Calculated properties

Within r²SCAN+rVV10, Sr$_4$BiAsO (I4mm) is found to have a per-axis rms displacement of Sr atoms from equilibrium at 298 K of 0.112 angstrom, a per-axis rms displacement of Bi atoms from equilibrium at 298 K of 0.098 angstrom, a per-axis rms displacement of As atoms from equilibrium at 298 K of 0.102 angstrom and a per-axis rms displacement of O atoms from equilibrium at 298 K of 0.097 angstrom. Tl2PbHfS4 (C2/c) was studied in r²SCAN+rVV10, where its per-axis rms displacement of Tl atoms from equilibrium at 298 K equals 0.152 angstrom, its per-axis rms displacement of Pb atoms from equilibrium at 298 K equals 0.124 angstrom, its per-axis rms displacement of Hf atoms from equilibrium at 298 K equals 0.096 angstrom and its per-axis rms displacement of S atoms from equilibrium at 298 K equals 0.107 angstrom. Sr$_3$Cr$_2$TiO$_9$ (C2) was studied in r²SCAN+U, where its per-axis rms displacement of Sr atoms from equilibrium at 298 K equals 0.076 angstrom, its per-axis rms displacement of Cr atoms from equilibrium at 298 K equals 0.054 angstrom, its per-axis rms displacement of Ti atoms from equilibrium at 298 K equals 0.059 angstrom and its per-axis rms displacement of O atoms from equilibrium at 298 K equals 0.081 angstrom. Within r²SCAN+rVV10, RhSb$_3$S$_8$ (R$\bar{3}$m) is found to have a per-axis rms displacement of Rh atoms from equilibrium at 298 K of 0.091 angstrom, a per-axis rms displacement of Sb atoms from equilibrium at 298 K of 0.105 angstrom and a per-axis rms displacement of S atoms from equilibrium at 298 K of 0.114 angstrom. Within r²SCAN, Al$_2$WO$_6$ (P$\bar{3}$1m) is found to have a per-axis rms displacement of Al atoms from equilibrium at 298 K of 0.056 angstrom, a per-axis rms displacement of W atoms from equilibrium at 298 K of 0.041 angstrom and a per-axis rms displacement of O atoms from equilibrium at 298 K of 0.059 angstrom. Within r²SCAN+rVV10, YTe$_2$ (P4/nmm) is found to have a per-axis rms displacement of Y atoms from equilibrium at 298 K of 0.114 angstrom and a per-axis rms displacement of Te atoms from equilibrium at 298 K of 0.120 angstrom. Within r²SCAN, CaAg2S2 (P-3m1) is found to have a per-axis rms displacement of Ag atoms from equilibrium at 298 K of 0.148 angstrom, a per-axis rms displacement of Ca atoms from equilibrium at 298 K of 0.102 angstrom and a per-axis rms displacement of S atoms from equilibrium at 298 K of 0.098 angstrom. Within r²SCAN, CsCl-type YIn is found to have a per-axis rms displacement of Y atoms from equilibrium at 298 K of 0.109 angstrom and a per-axis rms displacement of In atoms from equilibrium at 298 K of 0.120 angstrom. Within r²SCAN+rVV10, C$_{13}$H$_{14}$Cl$_2$CoN$_2$ (Imm2) is found to have a per-axis rms displacement of N atoms from equilibrium at 298 K of 0.159 angstrom, a per-axis rms displacement of H atoms from equilibrium at 298 K of 0.224 angstrom, a per-axis rms displacement of Co atoms from equilibrium at 298 K of 0.150 angstrom, a per-axis rms displacement of C atoms from equilibrium at 298 K of 0.150 angstrom and a per-axis rms displacement of Cl atoms from equilibrium at 298 K of 0.169 angstrom. ZrTi$_3$N (Pm$\bar{3}$m) was studied in r²SCAN, where its per-axis rms displacement of Zr atoms from equilibrium at 298 K equals 0.069 angstrom, its per-axis rms displacement of Ti atoms from equilibrium at 298 K equals 0.076 angstrom and its per-axis rms displacement of N atoms from equilibrium at 298 K equals 0.070 angstrom. CaMgZnF6 (P-31c) was studied in r²SCAN, where its per-axis rms displacement of Ca atoms from equilibrium at 298 K equals 0.088 angstrom, its per-axis rms displacement of Mg atoms from equilibrium at 298 K equals 0.089 angstrom, its per-axis rms displacement of Zn atoms from equilibrium at 298 K equals 0.090 angstrom and its per-axis rms displacement of F atoms from equilibrium at 298 K equals 0.109 angstrom. LiFeSi$_2$O$_6$ pyroxene (P2$_1$/c) was studied in r²SCAN+U, where its per-axis rms displacement of Li atoms from equilibrium at 298 K equals 0.122 angstrom, its per-axis rms displacement of Fe atoms from equilibrium at 298 K equals 0.067 angstrom, its per-axis rms displacement of Si atoms from equilibrium at 298 K equals 0.064 angstrom and its per-axis rms displacement of O atoms from equilibrium at 298 K equals 0.084 angstrom.